1. a-InGaZnO<sub>4</sub>:O_i, at a site where it rests at charge 0 as a peroxide ion, with O bonded to Ga at 1.86 Å, Ga at 2.25 Å, and O bonded to Zn at 1.92 Å, Fermi level at the conduction band minimum, against ½O2: r²SCAN (remark: a learned potential made the glass; not checked against measurements, and a related check on crystals missed; a single hole may be bound too weakly; one site in one model; includes a lasting rearrangement of the glass) formation energy (charge -1) -0.41 eV
2. [CH3][N]1[Si]2[N]([CH3])[C]12[CH3] adsorbed on Ru(10-11): rev-vdW-DF2 (remark: this method missed its lab check; a bond is so stretched that an adsorbate may be little more than its pieces) formation energy (against CH4(g), NH3(g), SiH4(g) and H2(g)) 0.99 eV
3. CH2CHCC adsorbed on Mo(110): r2SCAN+rVV10//rev-vdW-DF2 (remark: the same calculation in rev-vdW-DF2 missed its lab check) formation energy (against CH4(g) and H2(g)) 3.04 eV
4. CH2CHCO adsorbed on Rh(111): r2SCAN+rVV10//rev-vdW-DF2 (remark: the same calculation in rev-vdW-DF2 missed its lab check; the slab's lower magnetic state isn't used) formation energy (against CH4(g), H2O(g) and H2(g)) 2.95 eV